## lithium indium oxide (LiInO2) [P4/nmm, no. 129], neutral Li-on-In antisite defect, +1.5% biaxial epitaxial strain on (001) (ordered-phase indexing), 32-atom simulation cell, elemental phases as reference
PET-OMat-S+D3(BJ) (machine-learned potential) results
formation energy: 2.4 eV